DFT results

CdMgSn2O6 (R3) (+2.4% biaxial strain in the (11-20) plane, other dimensions held) was studied in DFT (PBE), where its mean electron effective mass equals 0.21 electron masses.